DFT results

Within r2SCAN, a Ga atom (bonded to 4 O; 3.94 Å from the defect) at interstitial H (charge -1; as H on metal; nearest metals Zn at 1.7 Å, Ga at 1.7 Å, Zn at 2.5 Å, Ga at 2.9 Å and Ga at 3.1 Å) in non-crystalline Ga-Zn oxide of metal composition Ga:Zn = 5:1 (remark: not checked against measurements; a learned potential made the glass; usually not the lowest form at this charge; without the cell's charged background, about 0.2 eV higher per unit of positive charge; with the core hole its sign may differ) is found to have a Ga 1s XPS binding energy shift (initial-state approximation) referenced to the mean of all Ga sites in the defect-free film of 0.10 eV and a ΔEB(Ga 1s, initial state) with respect to the same site in the defect-free cell of 0.03 eV.
A Ga atom (bonded to 4 O; 3.23 Å from the defect) at interstitial H (charge -1; as a hydroxyl; nearest metals Ga at 2.5 Å, Zn at 2.6 Å, Zn at 2.8 Å, Zn at 2.8 Å and Ga at 3.1 Å) in amorphous Ga-Zn oxide (Ga:Zn = 1:1) was studied in r2SCAN (remark: not checked against measurements; a learned potential made the glass; metals trap two of the electrons; includes a lasting rearrangement of the glass; without the cell's charged background, about 0.2 eV higher per unit of positive charge; with the core hole its sign may differ), where its Ga 1s XPS binding energy shift (initial-state approximation) referenced to the mean of all Ga sites in the defect-free film equals -0.37 eV and its ΔEB(Ga 1s, initial state) with respect to the same site in the defect-free cell equals -0.16 eV.
Within r2SCAN, a Ga atom (bonded to 4 O; 3.22 Å from the defect) at an O vacancy (charge +2; the missing O was bonded to 1 In and 2 Ga; nearest metals Ga at 1.7 Å, Ga at 2.3 Å, In at 2.5 Å, Ga at 3.0 Å and Ga at 3.2 Å) in amorphous In-Ga oxide (In:Ga = 1:5) (remark: not checked against measurements; a learned potential made the glass; without the cell's charged background, about 0.2 eV higher per unit of positive charge; with the core hole its sign may differ) is found to have a Ga 1s XPS binding energy shift (initial-state approximation) referenced to the mean of all Ga sites in the defect-free film of -0.18 eV and a ΔEB(Ga 1s, initial state) with respect to the same site in the defect-free cell of 0.27 eV.